Computed values

AlAs (F-43m) with Be replacing 3.12% of the Al atoms (6.8×10²⁰ cm⁻³), periodic dopants in the neutral charge state, lattice vectors of the r2SCAN-relaxed undoped host, spin-orbit effects omitted by r²SCAN (remark: the same calculation in HSE06 missed its lab check) → m_opt (pristine host, rigid-band model, equal hole density) 0.552 mₑ, unscreened intraband plasma energy ħω_p of the dopant-free host with the Fermi level rigidly shifted to the same hole density 1.31 eV
SiGe (F-43m) with Be on 3.12% of the Ge sites (7.3×10²⁰ cm⁻³), ordered alloy, periodic array of neutral dopants, at the undoped r2SCAN lattice, no spin-orbit coupling by r²SCAN (remark: the same calculation in HSE06 missed its lab check) → m_opt (pristine host, rigid-band model, equal hole density) 0.347 mₑ, unscreened intraband plasma energy ħω_p of the dopant-free host with the Fermi level rigidly shifted to the same hole density 2.41 eV
Si3Ge in the P-4m2 structure with 1.56% substitution of Ge by Sb (1.9×10²⁰ cm⁻³), ordered alloy phase, periodic dopants in the neutral charge state, undoped r2SCAN lattice vectors, spin-orbit effects omitted by r²SCAN (remark: the same calculation in HSE06 missed its lab check) → optical mass for the same number of electrons added to the frozen bands of the undoped host 0.450 mₑ, ħω_p (unscreened, undoped host in the RBA, equal electron density) 0.759 eV
Si (Fd-3m) with Zn on 3.12% of the Si sites (1.5×10²¹ cm⁻³), periodic array of neutral dopants, at the undoped r2SCAN lattice, no spin-orbit coupling by r²SCAN (remark: the same calculation in HSE06 missed its lab check) → m_opt (pristine host, rigid-band model, equal hole density) 0.433 mₑ, unscreened intraband plasma energy ħω_p of the dopant-free host with the Fermi level rigidly shifted to the same hole density 3.14 eV